## Ta (Im-3m), interstitial Cl at the 1/2⟨111⟩ screw dislocation, Burgers vector 1/2⟨111⟩, line along ⟨111⟩, one defect per 8.5 Å of line
PBEsol results
d$_{NN}$(Cl) in the bulk: 2.21 Å
net charge on the chlorine atom from Löwdin population analysis, in the bulk: 0.56 e